## orthorhombic NaIrO$_3$ (Cmcm, No. 63)
GGA-PBE results
formation energy: -1.1 eV/atom

## rhombohedral KRhO$_2$ (R$\bar{3}$m, No. 166)
r2SCAN+rVV10 results
formation energy: -1.3 eV/atom

## orthorhombic Sr$_2$BiO$_2$(AsO$_4$) (Cmc2$_1$, No. 36)
GGA-PBE results
formation energy: -2.1 eV/atom

## monoclinic niobium(IV) iodide (Cc, No. 9)
r2SCAN+rVV10 results
formation energy: -0.5 eV/atom
measured: NbI4 (Cmc21): formation enthalpy = -260 kJ/mol